DFT results

At the BEEF-vdW level, the (100) face of S₂Sb₅Se₅ [No. 12] (thickness t = 13.1 Å) (remark: doubtful: it includes the strain energy of another functional's geometry) shows a surface energy per unit area of 0.14 J m⁻².
At the GGA-PBEsol level, the (100) face of AgTiZr [No. 129] (thickness t = 10.4 Å) shows a surface energy per unit area of 1.90 J m⁻².
At the HSE level, the (010) surface of Sc5AsSe5 [C2/m] (8.1 Å film) (remark: doubtful: it includes the strain energy of another functional's geometry) shows a surface energy per unit area of 0.47 J m⁻².
At the HSE level, the (10-11) face of CaMg₂O₈P₂ [No. 147] (thickness t = 11.5 Å) shows a surface energy per unit area of 0.55 J m⁻².
According to HSE, the (110) surface of Ba3LaS4 [P2/c] (11.1 Å film) (remark: doubtful: it includes the strain energy of another functional's geometry) has a surface energy per unit area of 0.56 J m⁻².
At the HSE level, the (110) face of Al₄Ni₃Rh [No. 123] (thickness t = 8.2 Å) (remark: doubtful: it includes the strain energy of another functional's geometry) shows a surface energy per unit area of 1.81 J m⁻².
According to PET-OMat-S (machine-learned potential), the (10-10) face of CaHgSn [No. 186] (thickness t = 12.5 Å) has a surface energy per unit area of 0.76 J m⁻².
At the r²SCAN level, the (11-20) face of Br₆Cs₂IrLi [No. 164] (thickness t = 7.4 Å) shows a surface energy per unit area of 0.17 J m⁻².